Computed values

When the reaction CH3F* → CH3* + F* on Co/Si-terminated CoSi(100) is calculated with harmonic transition-state theory on RPBE//rev-vdW-DF2, the log₁₀ of the forward rate constant k_f (s⁻¹) at 200 °C is 0.9, the log₁₀ of the forward rate constant k_f (s⁻¹) at 300 °C is 2.7, the log₁₀ of the forward rate constant k_f (s⁻¹) at 400 °C is 4.0, the log10 of the reverse rate coefficient in s⁻¹ per surface site at 300 °C, for unit coverages of the reacting species is -10.6 and the log10 γ at 300 °C, γ = reaction probability per gas-surface collision is -13.0.
When N occupying the oxygen site in amorphous 2:3:1 In-Ga-Zn oxide (at an O site originally bonded to Ga at 1.87 Å, In at 2.12 Å, In at 2.14 Å, Fermi level at the conduction band minimum, against ½N2 and ½O2) is calculated with r2SCAN (remark: a learned potential made the glass; not checked against measurements, and a related check on crystals missed; a single hole may be bound too weakly; one site in one model), the defect formation energy E^f[X^q] for q = 0 is 4.59 eV.
When one HF molecule in P-doped silica glass (PSG, atomic P/Si = 1/8, Si32P4O74 supercell) is calculated with rev-vdW-DF2 on r²SCAN+rVV10 geometries (remark: not checked against measurements; the glass is a bond-switching model), the insertion energy at the most favorable site (from the gas phase, negative when bound, median across 5 cells) is -0.66 eV.
We ran LAK on r²SCAN geometries on a Zn atom (neighbours O at 1.92, 2.08 and 2.13 Å; H at 1.63 Å; nearest metal Ga at 3.14 Å; 1.63 Å from the defect) at interstitial H (charge -1; as H on metal; nearest metals Zn at 1.6 Å, Ga at 1.9 Å, Zn at 2.7 Å, Zn at 3.0 Å and Zn at 3.6 Å) in amorphous-phase InGaZnO4 (remark: such values missed their lab check; a learned potential made the glass; usually not the lowest form at this charge) and found that its ⁶⁷Zn quadrupole coupling C_Q (eQV_zz/h) is -28.2 MHz and its EFG asymmetry parameter η is 0.38.
We ran HSE06 (partly with r²SCAN force constants) + T-matrix on Ti at the C position (TiC) in 4H-silicon carbide (4H polytype, hexagonal (h) C site, charge +2, Ti relaxed off the site, like an interstitial beside a vacancy) (remark: not checked against measurements; the defect's scattering is probably a little low; a weak resonance can come from the cell's size; from a small supercell, whose images affect the defect strongly) and found that its frequency of resonant phonon scattering is 4.9 THz.
When the Xe + Pt system (two neutral atoms in free space) (lowest electronic state found, relative to the separate atoms) is calculated with scalar-relativistic PBE0 (remark: not checked against measurements), the pair potential V(r) at r = 0.4 Å is 8899.9 eV, the pair potential V(r) at r = 0.45 Å is 6211.2 eV, the pair potential V(r) at r = 0.5 Å is 4492.1 eV, the pair potential V(r) at r = 0.6 Å is 2511.9 eV, the pair potential V(r) at r = 0.7 Å is 1454.0 eV and the pair potential V(r) at r = 0.8 Å is 872.4 eV.
We ran r²SCAN + Landauer transport on the asymmetric 52.2° grain boundary (3 -4 0)/(2 -11 10) (Σ75) in bcc Mo (remark: this method missed its lab check) and found that its Sharvin-corrected specific resistance is 0.945 fΩ m², its mean electron reflection probability for incidence from the (3 -4 0) grain is 53.0 %, its mean electron reflection probability for incidence from the (2 -11 10) grain is 52.3 % and its area-normalised Landauer conductance, G/A is 0.5574 ×10¹⁵ S/m².
We ran r²SCAN+rVV10 on BF3/TiN(111) (Ti-terminated, clean) (coverage 1.08 per nm², intact) (remark: the slab's magnetism is unchecked; the slab's magnetism is probably much exaggerated) and found that its shortest B_ads–Ti_surf bond distance is 2.43 Å, its shortest F_ads–Ti_surf bond distance is 2.19 Å and its largest Δd(B-F) on adsorption is 0.108 Å.